Computed values

When a Se_O center in spinel GeCu2O4 (1 in 16) is calculated with PBEsol+U (remark: doubtful: the moment doesn't fit the electron count, so bands are partly filled on this k-mesh), the total magnetic moment per cell is 1.026 μ_B and the largest local spin magnetic moment μ_spin is 0.673 μ_B.

We ran HSE06+D3(BJ) on a Va_Pt^× center (next to 3 Se and 3 Te) in Hf2Pt2Se5Te3 (space group Pm) (24-atom cell, from the pure elements) (remark: doubtful: it includes the strain energy of another functional's geometry) and found that its energy of formation is 2.74 eV.

When an Al_Ga center in Mn3Ga (space group P2_1/m) (1 in 8) is calculated with PBEsol (remark: doubtful), the density of states N(E) averaged over approximately EF ± 0.4 eV is 1.113 states/eV per atom, the DOS spin polarization near EF is -0.77 % and the largest local spin magnetic moment μ_spin is 2.084 μ_B.

When a MnFe8(110) slab (space group I4/mmm) (11.8 Å film) is calculated with MACE-MPA-0 (machine-learned potential), the surface energy per unit area is 2.50 J m⁻².

We ran rVV10 on a sheet of InGaSe2 (space group Pmma) (1 layer) and found that its E_vac − E_CBM is 4.61 eV.

We ran LDA on Au2Cu8Ge (space group C2/m) and found that its density of states N(E) averaged over approximately EF ± 0.4 eV is 0.319 states/eV per atom.

We ran HSE06 on NaLiV2Se3S (space group C2/m) and found that its enthalpy of formation is -1.05 eV atom⁻¹.

When a P_B center in LaIr4B4 (space group P4_2/n) (1 in 16) is calculated with HSE06, the density of states N(E) averaged over approximately EF ± 0.4 eV is 0.217 states/eV per atom.

When Ta substituting for Hf in HfZrV4 (space group F-43m) (1 in 4) is calculated with SCAN+rVV10, the ΔE_sub is -0.24 eV.

We ran HSE06 on a Va_Al^× center (site 3 of 8) in Al8PAs5Sb2 (space group Cm) (32-atom cell) (remark: doubtful: the moment doesn't fit the electron count, so bands are partly filled on this k-mesh) and found that its computed maximum gap around the Fermi energy is 0.506 eV, its computed HOMO-LUMO energy gap ΔEHL is 0.000 eV, its total magnetic moment per cell is 2 μ_B and its largest local spin magnetic moment μ_spin is 0.302 μ_B.

We ran r2SCAN+rVV10 on a Mg2NiSi(10-10) slab (space group P6_3/mmc) (10.6 Å film) and found that its E_vac − EF is 3.53 eV.

When a MgZn2-type LuRe2(10-10) slab (4.6 Å film) is calculated with r2SCAN, the E_vac − EF is 3.38 eV.

We ran LDA on a Ge_Sn^× center in SnGe7 (space group Imm2) (32-atom cell) and found that its density of states N(E) averaged over approximately EF ± 0.4 eV is 0.071 states/eV per atom.

When a GaAl5(11-20) slab (space group P-6m2) (4.3 Å film) is calculated with MS0 (remark: doubtful), the E_vac − EF is 4.22 eV.

When the (11-20) surface of RbScTe2 (space group P63/mmc) (4.3 Å film) is calculated with MACE-MPA-0+D3(BJ) (machine-learned potential), the surface energy per unit area is 0.42 J m⁻².

When a Sc5BiTe4(010) slab (space group Immm) (5.8 Å film) is calculated with r2SCAN, the surface energy per unit area is 0.29 J m⁻².